Crystal & Space group & Theory & D(E) averaged from about 0.2 eV below to about 0.2 eV above E$_{F}$ [states/eV per atom] & Hill-averaged shear modulus G$_{H}$ [GPa] & Young's modulus E in the Hill approximation [GPa] & C$_{11}$ [GPa] & C$_{12}$ [GPa] & C$_{13}$ [GPa] \\
\hline
W$_{5}$Nb$_{2}$ & R$\bar{3}$m & PBEsol & 0.414 & 126.5 & 330.1 & 446.0 & 194.0 & 207.3 \\